Computed values

- TaAu3Ni [C2/c, no. 15]: PET-OMat-S (machine-learned potential) softest optical mode frequency at q = 0 (negative if unstable) -43.37 1/cm
- Ta3Mn8Mg [P3m1, no. 156], cell parameters taken from Ta3Mn8Zn: PBEsol+DMFT largest long-lived d-shell local moment in the paramagnetic state 0.676 Bohr magnetons, max. instantaneous d moment 2.086 Bohr magnetons, quasi-particle mass in units of the bare band mass 1.486